First-principles data

When tricarbonyl(trimethylenemethane)ruthenium adsorbed on a full inhibitor layer of aniline (bound by aniline → C6H6N* + ½ H2; 1.9 per nm²) on clean Ru(0001) (1.57 nm² cell) is calculated with transition-state theory on rev-vdW-DF2//r2SCAN+rVV10 (remark: not checked against measurements; with estimated vibrations), the Arrhenius activation energy of molecular desorption (250 °C) is 3.36 eV, the log10 of the rate constant of molecular desorption in s⁻¹ (150 °C) is -21.8, the log10 of the rate constant of molecular desorption in s⁻¹ (250 °C) is -14.1 and the log10 of the rate constant of molecular desorption in s⁻¹ (350 °C) is -9.0.

We ran transition-state theory on ωB97M-V//r2SCAN+rVV10 on tetrakis(ethylmethylamido)hafnium adsorbed on a full inhibitor layer of aniline (bound by aniline + OH* → C6H6N* + H2O; 4.2 per nm²), less one molecule per cell, on OH-terminated amorphous HfO2 (6.7 OH nm⁻²) (1.19 nm² cell) (remark: not checked against measurements; crowded by its periodic images; one patch of a glass that a learned potential made; with estimated vibrations) and found that its Arrhenius activation energy of molecular desorption (250 °C) is 1.05 eV, its log10 of the rate constant of molecular desorption in s⁻¹ (150 °C) is 7.9, its log10 of the rate constant of molecular desorption in s⁻¹ (250 °C) is 10.3 and its log10 of the rate constant of molecular desorption in s⁻¹ (350 °C) is 11.9.

We ran transition-state theory on ωB97M-V//r2SCAN+rVV10 on HfCl4 adsorbed on a full inhibitor layer of (dimethylamino)trimethylsilane (bound by SiMe3(NMe2) + H* → SiC3H9* + C2H7N; 2.8 per nm²) on OH-terminated amorphous SiO2 (4.1 OH nm⁻²) (1.45 nm² cell) (remark: not checked against measurements; one patch of a glass that a learned potential made; the slab has a lower form; with estimated vibrations) and found that its Arrhenius activation energy of molecular desorption (250 °C) is 0.51 eV, its log10 of the rate constant of molecular desorption in s⁻¹ (150 °C) is 10.4, its log10 of the rate constant of molecular desorption in s⁻¹ (250 °C) is 11.6 and its log10 of the rate constant of molecular desorption in s⁻¹ (350 °C) is 12.4.

When diethylzinc adsorbed on OH-terminated amorphous Al2O3 (7.2 OH nm⁻²) (1.11 nm² cell) is calculated with transition-state theory on ωB97M-V//r2SCAN+rVV10 (remark: not checked against measurements; one patch of a glass that a learned potential made; the slab has a lower form), the Arrhenius activation energy of molecular desorption (250 °C) is 1.06 eV, the log10 of the rate constant of molecular desorption in s⁻¹ (150 °C) is 4.7, the log10 of the rate constant of molecular desorption in s⁻¹ (250 °C) is 7.1, the log10 of the rate constant of molecular desorption in s⁻¹ (350 °C) is 8.7 and the log10 of the rate constant of molecular desorption in s⁻¹ (450 °C) is 9.9.

When bis(tert-butylimido)bis(dimethylamido)molybdenum adsorbed on bare Cu(111) (1.48 nm² cell) is calculated with transition-state theory on r2SCAN+rVV10, the Arrhenius activation energy of molecular desorption (250 °C) is 1.91 eV, the log10 of the prefactor of molecular desorption in s⁻¹ (250 °C) is 22.7, the log10 of the rate constant of molecular desorption in s⁻¹ (150 °C) is -0.1, the log10 of the rate constant of molecular desorption in s⁻¹ (250 °C) is 4.3, the log10 of the rate constant of molecular desorption in s⁻¹ (350 °C) is 7.2 and the log10 of the rate constant of molecular desorption in s⁻¹ (450 °C) is 9.3.

When HfCl4 adsorbed on a full inhibitor layer of hexafluoroacetylacetone (enol) (bound by Hhfac + NH2* → C5HO2F6* + NH3; 1.7 per nm²), less one molecule per cell, on non-crystalline Si3N4 with 4.3 surface NH2 and 4.3 surface NH per square nanometer (1.16 nm² cell) is calculated with transition-state theory on HSE06-D3(BJ)//r2SCAN+rVV10 (remark: not checked against measurements; one patch of a glass that a learned potential made; the slab has a lower form; with estimated vibrations), the Arrhenius activation energy of molecular desorption (250 °C) is 2.02 eV, the log10 of the rate constant of molecular desorption in s⁻¹ (150 °C) is -6.6, the log10 of the rate constant of molecular desorption in s⁻¹ (250 °C) is -2.0 and the log10 of the rate constant of molecular desorption in s⁻¹ (350 °C) is 1.1.

When MoOCl4 adsorbed on a full inhibitor layer of (dimethylamino)trimethylsilane (bound by SiMe3(NMe2) → SiC5H14N* + ½ H2; 2.0 per nm²), less one molecule per cell, on bare W(110) (1.48 nm² cell) is calculated with transition-state theory on r2SCAN+rVV10 (remark: not checked against measurements; with estimated vibrations), the Arrhenius activation energy of molecular desorption (400 °C) is 5.99 eV, the log10 of the prefactor of molecular desorption in s⁻¹ (400 °C) is 18.0, the log10 of the rate constant of molecular desorption in s⁻¹ (250 °C) is -39.7, the log10 of the rate constant of molecular desorption in s⁻¹ (400 °C) is -26.8 and the log10 of the rate constant of molecular desorption in s⁻¹ (550 °C) is -18.7.

When MoO2Cl2 adsorbed on (111)-oriented TiN terminated by a full monolayer of NH instead of the next plane of nitrogen (0.93 nm² cell) is calculated with transition-state theory on r2SCAN+rVV10 (remark: not checked against measurements; crowded by its periodic images; the adsorbed molecule is an ion), the Arrhenius activation energy of molecular desorption (250 °C) is 1.05 eV, the log10 of the prefactor of molecular desorption in s⁻¹ (250 °C) is 16.1, the log10 of the rate constant of molecular desorption in s⁻¹ (150 °C) is 3.6, the log10 of the rate constant of molecular desorption in s⁻¹ (250 °C) is 6.0, the log10 of the rate constant of molecular desorption in s⁻¹ (350 °C) is 7.6 and the log10 of the rate constant of molecular desorption in s⁻¹ (450 °C) is 8.7.